DFT results

compound	symmetry	system	theory	ΔE vs. the undeformed cell [meV/atom]	applied uniaxial stress (σ > 0 for tension) [GPa]
ordered Mg0.5Zn0.5O	Pmc2_1	uniaxially strained by -0.8% along [100]	PET-MAD-S 1.6 (machine-learned potential)	0.306	-1.034